Computed values

1. monoclinic potassium bichromate (K2Cr2O7) (#15), S_Cr, 1 in 8: HSE computed widest gap near the Fermi level 4.147 eV, computed gap between filled and empty levels 4.147 eV
2. monoclinic OsHCl6 (#12), Mn_Os, 1 in 4: HSE (remark: doubtful: it includes the strain energy of another functional's geometry) substitution energy -0.39 eV
3. enargite-type copper thiophosphate, Hg_Cu (site 1 of 2), 1 in 12: r2SCAN+rVV10 substitution energy 1.96 eV
4. monoclinic lanthanum oxyorthosilicate, Sr_La (7-fold site), 1 in 8: SevenNet-l3i5+D3(BJ) (machine-learned potential) substitution energy 3.20 eV
5. Sr3CoPtO6 (R-3c), Al substituting for Pt, 1 in 4: r²SCAN net spin moment of the cell 13 μB, largest spin moment on one atom 2.721 μB
6. InNbO4 (P2/c), Ga substituting for In, 1 in 4: r²SCAN substitution energy -0.05 eV
7. monoclinic SbS2 (#12), Bi_Sb (site 2 of 2), 1 in 12: GAM computed widest gap near the Fermi level 1.363 eV, computed gap between filled and empty levels 1.363 eV
8. IrCo2Ga (F-43m), (110) surface, 4.1 Å film: r2SCAN+rVV10 net moment 1.09 μB per atom
9. monoclinic Cd2Ge2P3As (#5): r²SCAN mean distance from Ge to its 4 nearest neighbours 2.363 Å
10. trigonal TiMoS2Se2 (#156), neutral Vac_Ti, 24-atom cell: HSE12 (remark: doubtful: the cell, or its vacuum, may be too small for this result) density of states within about 0.4 eV of the Fermi level 0.004 states/eV per atom
11. orthorhombic HfZn2Ga2 (#63): r²SCAN lattice constant a 3.890 Å, lattice constant b 21.30 Å, lattice constant c 3.870 Å, density 9.294 g/cm³, mean distance to the nearest neighbour 2.701 Å, shortest distance between two atoms 2.603 Å
12. ScInAlN3 (C2/c), (010) surface, 9.3 Å film: HISS computed band gap 1.19 eV
13. Ca2HfZrSb4 (P2/m), As substituting for Sb (next to 3 Ca, 1 Hf and 2 Zr), 1 in 16: GGA-PBEsol substitution energy -0.62 eV
14. tetragonal indium monotelluride (InTe) (#140), Sr_In (4-fold site), 1 in 16: PET-OMat-S (machine-learned potential) substitution energy -1.62 eV
15. hexagonal MgTi4InN2 (#187), (11-20)-oriented surface, 7.6 Å film: DFT-LDA work function 3.16 eV
16. trigonal Hf3S2SeTe3 (#157): rVV10 bulk modulus 32 GPa